Simulation summary

HSE06 with spin–orbit coupling run on LaYO₃ (lanthanum yttrium oxide) [#73], holes in the valence band (remark: The holes are so heavy that they may hop rather than move in bands, which the calculation assumes) finished: thermopower S with 1e+18 carriers/cm³ at 300 K = 728 uV/K, thermopower S with 1e+19 carriers/cm³ at 300 K = 530 uV/K, thermopower S with 1e+20 carriers/cm³ at 300 K = 332 uV/K, thermopower S with 1e+21 carriers/cm³ at 300 K = 141 uV/K
r2SCAN meta-GGA run on beta-O₂Pb, temp. 300 K finished: median mean free path of heat-carrying phonons = 28 nm, median group speed of heat-conducting phonon modes = 2.6 km s⁻¹, median relaxation time of heat-carrying phonons = 11 ps
r2SCAN meta-GGA run on K₃BiO₄ (potassium bismuth oxide) [#2], temp. 300 K finished: median mean free path of heat-carrying phonons = 14 nm, median group speed of heat-conducting phonon modes = 2.0 km s⁻¹, median relaxation time of heat-carrying phonons = 6.5 ps
r2SCAN meta-GGA run on γ-O₈P₂Zn₃ finished: O a-axis RMS displacement at 298 K = 0.103 Å, root-mean-square displacement of oxygen atoms along b at 298 K = 0.101 Å, u_rms,∥c(O, 298 K) = 0.107 Å